First-principles data

ZrTaC2 (R-3m) was studied in DFT (PBEsol), where its ρ equals 10.45 g/cc and its mean nearest-neighbour distance equals 2.254 angstrom.

Within DFT (PBE), CoFe3 (C2/m) is found to have a ρ of 8.848 g/cc, a mean nearest-neighbour distance of 2.422 angstrom, a cell length a of 4.347 angstrom, a lattice parameter b of 2.435 angstrom, a c lattice constant of 8.105 angstrom and an interaxial angle β in the conventional cell of 97.71 °.